Calculated properties

| Formula | Symmetry | System | Theory | Remark | Result |
|---|---|---|---|---|---|
| reaction Ru(chd)(CO)* → Ru(CO)* + chd* on Ru(10-11) | - | chd: 1,3-cyclohexadiene | r2SCAN+rVV10//rev-vdW-DF2 | this method puts whole depositions too far uphill | reaction energy relative to isolated adsorbed species, without coadsorbate interactions 0.02 eV |
| gaseous Zr(SiH3)Cl3 | - | name: trichloro(silyl)zirconium | binary-encounter-Bethe (BEB) theory on Hartree-Fock orbitals with an ωB97M-V threshold | not checked against measurements; Hartree-Fock's electronic state may differ from DFT's | electron-impact total ionization cross section (TICS) at 70 eV 16.9 Å²; electron-impact total ionization cross section (TICS) at 100 eV 16.2 Å²; electron-impact total ionization cross section (TICS) at 200 eV 12.5 Å²; electron-impact total ionization cross section (TICS) at 500 eV 7.13 Å²; electron-impact total ionization cross section (TICS) at 1000 eV 4.28 Å² |
| monoclinic ZrO$_{2}$, space group P21/c, doped with barium (9.38% of cation sites) and containing 4.69% compensating oxygen vacancies | - | cell and ions relaxed to zero stress, single Zr$_{29}$Ba$_{3}$O$_{61}$ SQS cell | r2SCAN+rVV10 | not checked against measurements | K$_{VRH}$ 148 GPa; Hill-averaged shear modulus 76 GPa |
| B-Ta$_{2}$O$_{5}$ | - | F$_\text{i}$ | DD-RSH-CAM | the guest may have taken a host atom's site | nearest-neighbour F–Ta distance, charge state +3 1.96 Å; nearest-neighbour F–Ta distance, charge state +2 1.94 Å; nearest-neighbour F–Ta distance, charge state +1 1.96 Å |
| pristine TiN (100) facet | - | S atom (bonded to 3 O and C) of intact adsorbed MeSO3H, coverage = 0.86/nm2 | RPBE ΔSCF on r2SCAN+rVV10 geometries | not checked against measurements; at best metastable, as a reacted form is lower | core-level S 2p3/2 binding-energy shift (relative to S bonded to 3 O and C in gaseous MeSO3H, after adding the adsorbate-free surface's work function) -2.46 eV |
| amorphous 4:2:3 indium-gallium-zinc oxide | - | In atom (bonded to 5 O; 3.99 Å from the defect) at an O vacancy (charge +2; the missing O was bonded to 2 In, 1 Ga and 1 Zn; nearest metals In at 2.0 Å, Zn at 2.3 Å, Ga at 2.3 Å, In at 2.7 Å and In at 3.4 Å) | LAK on r2SCAN geometries | such values missed their lab check, which had only other elements; a learned potential made the glass; the structure isn't a minimum in HSE06 | ¹¹⁵In NQCC (C_Q) 197 MHz |
| NiHCl on Al/Ni-terminated NiAl(110) | - | - | optB88-vdW//rev-vdW-DF2 | the same calculation in rev-vdW-DF2 missed its lab check | ΔE$_{f}$ vs. Ni(s) and HCl(g) -0.97 eV |
| SrTiO$_{3}$–CaZrO$_{3}$ perovskite superlattice with (111) orientation | - | 2 and 2 cation planes in turn, stress-free, space group R3, pseudocubic axes a ≤ b ≤ c | r2SCAN+rVV10 | not checked against measurements | a 3.976 Å; unit-cell edge length b 3.976 Å; cell parameter along the c axis 3.976 Å; formula unit volume V$_{fu}$ 62.82 Å^3; average M–X–M angle between connected octahedra 156.5 deg; maximum deviation of the cell angles from 90° 0.7 deg |
| amorphous 3:1:1 indium-gallium-zinc oxide | - | O atom (of a hydroxyl; neighbours In at 2.13 Å (which has 6 O), In at 2.18 Å (6 O), In at 2.25 Å (6 O); H at 0.975 Å; 0.98 Å from the defect) at interstitial H (charge +1; as a hydroxyl; nearest metals In at 2.4 Å, In at 2.5 Å, In at 2.6 Å, Ga at 3.1 Å and In at 3.1 Å) | r2SCAN ΔSCF | a learned potential made the glass; without the cell's charged background, about 0.2 eV higher per unit of positive charge | O 1s BE shift vs. mean O BE of the defect-free film 2.04 eV |
| InGaZnO$_{4}$ (amorphous, low density, 5.53 g/cm³) | - | O atom (neighbours Zn at 2.05 Å (which has 4 O), In at 2.12 Å (5 O), In at 2.18 Å (3 O), In at 2.22 Å (6 O); 2.9 Å from the defect) at an O vacancy holding one H (charge 0; as H on metal; the missing O was bonded to 3 In and 1 Ga; nearest metals Ga at 1.9 Å, In at 2.3 Å, In at 2.5 Å, In at 2.8 Å and In at 2.9 Å) | LAK on r2SCAN geometries | a learned potential made the glass; this form is never the stable one in HSE06 | site-projected s spin magnetisation (PAW sphere) 0.006 electrons; atomic p spin population (PAW sphere) 0.063 electrons |
| AlSb | F-43m | Si on Al's site at the intrinsic stacking fault on (111), charge +1 | PBEsol on rescaled r2SCAN geometries (VASP) | not checked against measurements; uncertain by about 0.005 eV from the potential step across the fault | dopant segregation energy at the site closest to the fault plane, taken from the side of the polar fault with the lower dopant energy, negative values meaning segregation is favored 0.009 eV; minimum segregation energy over sites near the planar fault, for the side of the polar fault on which the defect has the lower energy, negative if bound to the fault 0.001 eV |
| aqueous oxidation of the Si-Si bond of SiH2(SiH3)-SiH3 (a cluster model of silicon) by H2O2 with F⁻ | - | 3 extra explicit H2O, preassociated etchant at 1 mol/L, multistep oxidation | LC-ωPBE-D3(BJ)/SMD//B3LYP-D4 | this method missed its lab check | Gibbs free energy of the reactant complex relative to the separated reactants at 25 °C 22.1 kJ mol⁻¹; Gibbs energy change at 25 °C on going from the separated reactants to transition state 1 (Si-O formation accompanied by 2 H transfers) 81.2 kJ mol⁻¹; intermediate Gibbs free energy w.r.t. reactants at infinite separation (unbroken bond, 25 °C) 81.3 kJ mol⁻¹; relative Gibbs energy of TS2 at 25 °C (forming Si–O, breaking Si–Si and O–O, 4 H transfers, separated reactants = 0) 129.8 kJ mol⁻¹; ΔG(separated reactants → product complex) at 25 °C -464.0 kJ mol⁻¹ |